First-principles data

crystal, symmetry, method, ΔE_f [eV per atom]
lanthanum titanium tantalum oxide LaTiTaO6, "P312, #149", r²SCAN, -3.46